Simulation summary

amorphous Si0.6Ca0.33Al0.07O1.446N0.126
functional: r2SCAN with HSE06's shift
remark: a learned potential made the glass
computed Tauc gap energy ET: 6.012 eV
refractive index n at λ = 633 nm: 1.626

amorphous Ge34As30Se36
functional: r2SCAN with HSE06's shift
remark: a learned potential made the glass; this method failed a lab check: Tauc gap, between like materials
computed Tauc gap energy ET: 0.947 eV

amorphous Ta70Si12Zr12Ti6 oxide
functional: r2SCAN with HSE06's shift
remark: a learned potential made the glass
computed Tauc gap energy ET: 4.710 eV
refractive index n at λ = 633 nm: 2.044

amorphous 34.3B2O3–14.9Na2O–29.9SiO2–20.9GeO2 (mol%)
functional: r2SCAN with HSE06's shift
remark: a learned potential made the glass
computed Tauc gap energy ET: 6.052 eV
refractive index n at λ = 633 nm: 1.507

amorphous 47.3HfO2–19.8Y2O3–18.3Al2O3–14.5La2O3 (mol%)
functional: r2SCAN with HSE06's shift
remark: a learned potential made the glass
computed Tauc gap energy ET: 5.524 eV
refractive index n at λ = 633 nm: 1.968

amorphous Si0.64Al0.36O1.067N0.502
functional: r2SCAN with HSE06's shift
remark: a learned potential made the glass
computed Tauc gap energy ET: 5.336 eV
refractive index n at λ = 633 nm: 1.714

amorphous 74HfO2–26SiO2 (mol%)
functional: r2SCAN with HSE06's shift
remark: a learned potential made the glass
computed Tauc gap energy ET: 5.720 eV
refractive index n at λ = 633 nm: 1.929

amorphous Hf0.61Al0.26Zr0.13O0.896N0.649
functional: r2SCAN with HSE06's shift
remark: a learned potential made the glass
computed Tauc gap energy ET: 3.496 eV
refractive index n at λ = 633 nm: 2.325

amorphous 57ZrO2–31HfO2–12SrO (mol%)
functional: r2SCAN with HSE06's shift
remark: a learned potential made the glass
computed Tauc gap energy ET: 5.259 eV
refractive index n at λ = 633 nm: 2.079

amorphous Si54Hf25Nb13Ga8 oxide
functional: r2SCAN with HSE06's shift
remark: a learned potential made the glass
computed Tauc gap energy ET: 4.615 eV
refractive index n at λ = 633 nm: 1.744

amorphous Ge55Zr28Si17 oxide
functional: r2SCAN with HSE06's shift
remark: a learned potential made the glass
computed Tauc gap energy ET: 5.290 eV
refractive index n at λ = 633 nm: 1.765

amorphous Si0.78Mg0.22O0.817N0.642
functional: r2SCAN with HSE06's shift
remark: a learned potential made the glass
computed Tauc gap energy ET: 5.171 eV
refractive index n at λ = 633 nm: 1.764